Calculated properties

HSE06 ΔSCF gives a Si atom (bonded to 3 C at 1.88 to 1.89 Å; 0.0 Å from the defect's centre; 0.8 Å into the 4H-SiC from the interface at the Si face (0001) of 4H-SiC) at a Si dangling bond (backed by three C) (charge 0; spin moment 1 μB; 0.8 Å into the 4H-SiC from the interface at the Si face (0001) of 4H-SiC) in a stack of SiO2 on the polar faces of 4H-SiC (model 2) (remark: atoms' shifts narrowly missed their lab check; one small model of the interface; the mean of any spin-split line; the frozen core made Si's shifts 12% too large in test molecules) an EB(Si 2p) − ⟨EB⟩(Si 2p inside defect-free 4H-SiC) of -0.21 eV.
B3LYP-D4/C-PCM with no outer waters predicts that C₂H₅N₄⁺(aq) (singlet, protonated at ring N ×2; ligand, in any protonation state: 3-amino-1,2,4-triazole) has a N–H bond length for the most positively charged H of 1.021 Å and a zero-point energy of 232.9 kJ/mol.
r2SCAN+rVV10//rev-vdW-DF2 gives the reaction CH3NH* → CH3* + NH* on Sc/Si-terminated ScSi(010) (axes c < a < b) (remark: not checked against measurements; the program warned about an electronic state) a ΔEr (each adsorbed species calculated separately) of -0.02 eV.
r2SCAN gives the 12 O atoms (those within 4 Å of the defect) at an O vacancy holding one H (charge +1; as H on metal; the missing O was bonded to 1 In and 2 Ga; nearest metals Ga at 1.8 Å, In at 2.0 Å, Ga at 2.7 Å, Ga at 3.0 Å and In at 3.2 Å) in a-In-Ga-O (cation ratio In:Ga = 1:1) (remark: not checked against measurements; a learned potential made the glass; without the cell's charged background, about 0.2 eV higher per unit of positive charge) a mean initial-state ΔEB(O 1s) relative to the same atoms with no defect of 0.01 eV.
PBEsol Born charges gives the cell's unreacted O-H bonds (3, held in place) around the step O-H* + Si(nPr)(OMe)3 → O-Si(nPr)(OMe)2* + MeOH on amorphous SiO2 with 4.1 OH per nm² (1.5 nm² cell) (remark: not checked against measurements; one small patch, and a learned potential made the glass; rough, from few k-points) a total IR int. of their str. modes (before step, out-of-plane E-field) of 25 km/mol.
r2SCAN + transition-state theory with a kT/h prefactor gives oxygen vacancy (V_O) close to the interface between amorphous HfO₂ and amorphous InGa₃Zn₂O₈ (2.0 Å into the amorphous HfO2 from interface 1, total charge +2, reaction: H in the O vacancy + H on a nearby anion → the vacancy + H2) (remark: one path at one site in one model; not checked against measurements) a base-10 logarithm of the zero-point-corrected forward rate in s⁻¹ at 125 °C of 5.6, a base-10 logarithm of the zero-point-corrected forward rate in s⁻¹ at 400 °C of 8.8, a common logarithm of the zero-point-corrected back-reaction rate in s⁻¹ at 125 °C of 7.4 and a common logarithm of the zero-point-corrected back-reaction rate in s⁻¹ at 400 °C of 9.9.
DD-PBE0 gives single hydrogen atom at an oxygen vacancy site in amorphous In-Ga-Zn oxide, cation ratio In:Ga:Zn = 2:1:3 (mean across sites) (remark: a learned potential made the glass; not checked against measurements) a vacancy-filling energy per H relative to H₂ gas, with charge 0 empty and +1 filled and the Fermi energy at the conduction-band minimum (negative if favorable) of -0.18 eV and a vacancy-filling energy per H relative to H₂ gas, with charge +2 empty and +1 filled and the Fermi energy at the conduction-band minimum (negative if favorable) of -0.76 eV.
r2SCAN on rescaled PBEsol geometries gives an isolated [0001] wire in vacuum, 0.58 nm in diameter, of hexagonal Co (space group P6₃/mmc, No. 194) (10 atoms per unit cell) (remark: a lower magnetic state may have been missed; another spin state competes) a g(EF), electronic density of states per atom at the Fermi level of 0.569 states/(eV atom).
RPBE gives S substituting for Al at the coincidence interface of Al-terminated θ-CuAl2(001) with TiN(001) (A = 0.72 nm² per solute, coincidence lattice of 1:4 surface meshes, azimuthal rotation 0°, TiN strained by 0.3% and 0.3%) (remark: the same calculation in r2SCAN missed its lab check; an idealized interface, with no sites tried inside the TiN) a Rice-Wang change in work of separation per solute atom, solute on the CuAl₂ fracture surface (negative if embrittling) of -1.63 eV.
HSE06-D3(BJ)//r2SCAN+rVV10 gives the reaction Sc (adatom) + Ga (top layer) → Sc (top layer) + Ga (adatom) (an adatom's exchange into the top layer) on GaN(101̄0) clean surface (periodic surface cell, 1.32 nm²) (remark: not checked against measurements) a reaction barrier of 0.38 eV and a backward reaction barrier of 2.09 eV.
a collision-limit estimate on CCSD(T)//PBE0-D3(BJ) predicts that the gas-phase reaction Ti(SiCl3)Cl3 → TiCl3 + SiCl3 (remark: not checked against measurements) has a log10 of an upper bound on the high-pressure rate constant in s⁻¹ at 200 °C of -0.4, a log10 of an upper bound on the high-pressure rate constant in s⁻¹ at 300 °C of 3.1 and a log10 of an upper bound on the high-pressure rate constant in s⁻¹ at 400 °C of 5.6.
transition-state theory on HSE06-D3(BJ)//r2SCAN+rVV10 gives the reaction SiH3CH3(g) → SiH2CH3* + H* (dissociative adsorption) at the two atoms of one dimer (bare Ge and bare Ge) on clean Si(001)-(2×1) with its surface layer replaced by Ge (periodic surface cell, 2.36 nm²) (remark: r2SCAN+rVV10 missed its lab check on barriers) a log10 of the rate constant in s⁻¹ from the adsorbed state at 800 °C of 9.2 and a log10 of the rate constant in s⁻¹ from the adsorbed state at 1000 °C of 9.7.
ωB97M-V/SMD//B3LYP-D4 gives the aqueous cleavage of the Si-N bond of Si(NHSiH3)(NH2)2-NHSiH3 (a cluster model of silicon nitride) by H3PO4 (3 further explicit waters, etchant at 1 mol/L, associative path) (remark: this method missed its lab check) a free energy of the pre-reaction complex with respect to the isolated reactants at 25 °C of -4.9 kJ/mol, a ΔG of TS1 for Si-O bond formation at 25 °C with respect to the separate reactants of 11.7 kJ/mol, a ΔG(INT1, adduct) at 25 °C relative to separated reactants of -28.5 kJ/mol, a free energy at 25 °C of the second activated complex (2 hydrogen transfers) relative to the sum of the individual reactant free energies of -2.4 kJ/mol, a G(INT2, adduct) − G(separated reactants) at 25 °C of -33.3 kJ/mol and a ΔG‡ for Si-N bond cleavage via TS3 measured from the separated reactants at 25 °C of -20.2 kJ/mol.
r2SCAN predicts that wurtzite-type AlN with lanthanum substituted on 33.3% of the cation sites ((0001) film, -3% epitaxial strain, one Al₃₂La₁₆N₄₈ SQS supercell, single-domain state) (remark: the same calculation in r2SCAN+rVV10 missed its lab check; functionals disagree widely) has a d33,eff of a clamped film along the film normal of 0.27 pm/V.
r2SCAN predicts that B-for-Ta substitution in amorphous Ta₄N₅ (mean value over the sites sampled) (remark: a learned potential made the glass) has a QB(B) of 1.95 e, an atomic volume of B from Bader analysis of 3.1 Å³, a B magnetic moment of 0.0 μB and a nearest-neighbor distance of B of 1.46 Å.
DD-PBE0 on HSE06 geometries predicts that Fe on Si's site in 4H-SiC (space group P63mc) (4H polytype, charge +1, spin 3/2, on the hexagonal site of Si, about C3v symmetry, nucleus: Si with 4 C at 1.87 to 1.91 Å, 3.09 Å from the atom with the most spin, mean of 6 alike) (remark: the ground state is unsure; the isotropic part lacks core polarization) has a ²⁹Si Fermi contact term of -8.89 MHz and a silicon-29 dipolar hyperfine coupling constant (A∥ − A_iso)/2 of -0.78 MHz.